Simulation summary

Task: estimate the ωB97X-D3(BJ) result for gaseous SnCl3(NEtMe) (name: trichloro(ethylmethylamido)tin).
Answer: zero-point energy 3.135 eV

Q: What does PBE0-D3(BJ)//ωB97X-D3(BJ) give for gaseous CF3CH2I (name: 1,1,1-trifluoro-2-iodoethane)?
A: The vertical ionization energy is 9.84 eV and the adiabatic ionization energy is 9.74 eV.

Task: estimate the HSE06 result for interstitial palladium in baddeleyite-type hafnium oxide (in the lowest form on its migration path) (remark: not checked against measurements).
Answer: lowest principal value of the elastic dipole (positive if it expands the crystal) (charge 0) 8.1 eV, middle principal value of the elastic dipole (positive if it expands the crystal) (charge 0) 12.3 eV and highest principal value of the elastic dipole (positive if it expands the crystal) (charge 0) 16.9 eV

Task: estimate the HSE06 on r2SCAN geometries result for heavily doped InAs (F-43m) with 3.7% substitution of In by Zn ([Zn] = 6.6×10²⁰ cm⁻³) (periodic array of neutral dopants, at the undoped r2SCAN+rVV10 lattice, no spin-orbit coupling) (remark: this method missed its lab check).
Answer: computed change in the band gap on doping (between the host-like band edges) -0.016 eV

Q: What does r2SCAN+rVV10 give for wurtzite ZnO with 58.3% Mg on the cation sublattice (stress-free, one quasi-random Mg28Zn20O48 cell) (remark: this method missed its lab check)?
A: The optical permittivity perpendicular to c is 3.29 and the optical permittivity along c is 3.36.

Q: What does r2SCAN-D4//ωB97X-D3(BJ) give for the gas-phase dissociative electron attachment e⁻ + Mo(O)MeCl → Mo(O)Me⁻ + Cl (remark: not checked against measurements; a ground state's spin is unsure)?
A: The thermochemical threshold energy at 0 K is 3.82 eV.

Task: estimate the harmonic transition-state theory on r2SCAN+rVV10//rev-vdW-DF2 result for the reaction (EtCp)* → cyclo[C(CHCH3)CHCHCHCH]* + H* on Ni(111) (remark: the same calculation in rev-vdW-DF2 missed its lab check on barriers).
Answer: log10 of the forward rate constant in s⁻¹ (200 °C) 10.3, log10 of the forward rate constant in s⁻¹ (300 °C) 10.7, log10 of the forward rate constant in s⁻¹ (400 °C) 11.0 and log10 of the backward rate constant in s⁻¹ (300 °C, per site at unit coverages) 7.7

Q: What does r2SCAN+rVV10 give for initially bare anatase TiO2(101), after adsorbing 5.2 HBr per nm² (1.16 nm² cell)?
A: The mean Bader charge before the modification (surface O bonded to 1 H of the added atoms) is -1.04 e, the mean Bader charge after the modification (surface O bonded to 1 H of the added atoms) is -1.24 e, the mean length of the intact back bonds to Ti before the modification (surface O bonded to 1 H of the added atoms) is 1.829 Å and the mean length of the intact back bonds to Ti after the modification (surface O bonded to 1 H of the added atoms) is 1.982 Å.